Computed values

Ir1 S5 Sb3 Se3 in Cm
functional: r²SCAN+rVV10
avg. NN distance at the Ir site (6 neighbors): 2.420 Å

Ir5 Nb4 Ni3 in Pm
functional: DFT-r2SCAN
avg. NN distance at the Ir site (6 neighbors): 2.544 Å